Calculated properties

Crystal, Space group, Case, Method, Remark, Result
tetragonal Ta3B2, "P4/mbm, No. 127", dilute oxygen replacing boron, r2SCAN, -, dissolution energy at saturation 2.78 eV; solute relaxation volume 2.5 Å³ per solute atom
rock-salt ScSe, -, Ba in dilute solid solution, r2SCAN, it replaces Sc, dissolution energy at saturation 1.62 eV; solute relaxation volume 27.5 Å³ per solute atom
B2 MnNi, "Pm-3m, No. 221", Ba in dilute solid solution, r2SCAN, it replaces Mn, dissolution energy at saturation 4.51 eV; solute relaxation volume 18.7 Å³ per solute atom
hexagonal Nb5N6, "P63/mcm, No. 193", Rh in dilute solid solution, r2SCAN, it replaces Nb, dissolution energy at saturation 1.79 eV; solute relaxation volume 1.1 Å³ per solute atom; impurity moment μ_imp 1.1 μ_B
C49 ZrSi2, -, Bi in dilute solid solution, r2SCAN, it replaces Si, dissolution energy at saturation 1.79 eV; solute relaxation volume 14.2 Å³ per solute atom
MAX-phase Cr2AlC, -, Ti in dilute solid solution, r2SCAN, it replaces Cr, dissolution energy at saturation 0.98 eV; solute relaxation volume 3.6 Å³ per solute atom
hexagonal Hf5Ge3, "P63/mcm, No. 193", Ga in dilute solid solution, r2SCAN, it replaces Ge, dissolution energy at saturation 0.01 eV; solute relaxation volume 1.0 Å³ per solute atom
orthorhombic Y3Pd2Si3, "Cmcm, No. 63", Bi in dilute solid solution, r2SCAN, it replaces Si, dissolution energy at saturation 0.81 eV; solute relaxation volume 12.4 Å³ per solute atom
ThSi2-type YSi2, -, Se in dilute solid solution, r2SCAN, it replaces Si, dissolution energy at saturation 2.56 eV; solute relaxation volume 12.4 Å³ per solute atom; strongest impurity–vacancy binding energy (vacancy on a neighbouring site) 1.26 eV
rhombohedral TlEuS2, "R-3m, No. 166", dilute fluorine replacing sulfur, r2SCAN+rVV10, -, dissolution energy at saturation 0.27 eV; solute relaxation volume -4.8 Å³ per solute atom
CuAu-I-type MnPd, -, Ca in dilute solid solution, r2SCAN, it replaces Mn, dissolution energy at saturation 1.14 eV; solute relaxation volume 11.0 Å³ per solute atom
orthorhombic WFe2P12, "Pbcn, No. 60", Al in dilute solid solution, r2SCAN, it replaces Fe, dissolution energy at saturation 0.79 eV; solute relaxation volume 12.2 Å³ per solute atom
monoclinic NiPtSi2, "P21/m, No. 11", Cr in dilute solid solution, r2SCAN, it replaces Ni, dissolution energy at saturation 0.29 eV; solute relaxation volume 2.4 Å³ per solute atom; impurity moment μ_imp 1.6 μ_B
V6C5, P3112, dilute Zn solute, r2SCAN, it replaces V, dissolution energy at saturation 2.45 eV; solute relaxation volume 1.8 Å³ per solute atom
orthorhombic Ru7IrO16, "Immm, No. 71", Bi in dilute solid solution, r2SCAN, it replaces Ir, dissolution energy at saturation 1.32 eV; solute relaxation volume 11.5 Å³ per solute atom
3R-NbSe2, "R3m, No. 160", Si in dilute solid solution, r2SCAN+rVV10, it replaces Nb, dissolution energy at saturation 1.92 eV; solute relaxation volume -0.5 Å³ per solute atom